Calculated properties

We ran TASK on amorphous InGaZnO4 (remark: a learned potential made the glass; not checked against measurements) and found that its mean electron effective mass, me* is 0.292 m_e.